Calculated properties

Crystal; Space group; System; Functional; Remark; Result
regular Si–O bond near the a-SiO2/a-InGaZnO4 interface (model 2); -; 2.1 Å into the amorphous SiO2 from interface 1, total charge 0, reaction: Si-O + a free H atom → Si• + H-O; r2SCAN+rVV10; "one path at one site in one model; an end point may not be fully relaxed; the path dips below its end; not checked against measurements"; energy of the final state relative to the neutral site alone and a free H atom 0.29 eV
low-density amorphous structure of InGaZnO4 at 4.75 grams per cubic centimetre; -; O atom (bonded to 2 In and 1 Ga at 1.93 to 2.10 Å), melt-quench model no. 3, without defects; r2SCAN with semicore states; "such values missed their lab check; a learned potential made the glass"; ¹⁷O QCC (C_Q) 5.48 MHz
MnP-type NiSi; Pnma; C on Si's site; RPBE; not checked against measurements; "P_min, lowest principal value of the elastic dipole tensor Pij (P > 0 for expansion) -8.1 eV; median of the three elastic dipole tensor eigenvalues (positive when the crystal tends to expand) -7.4 eV; largest principal value of the elastic dipole tensor (positive for lattice expansion) -1.4 eV"
reaction Ti(C6H6)* → Ti* + C6H6* on Si-terminated C49-TiSi2(021) (axes a < c < b); -; -; optB88-vdW//rev-vdW-DF2; this method puts whole depositions too far uphill; surface reaction energy ΔE, each adsorbate in its own cell 1.57 eV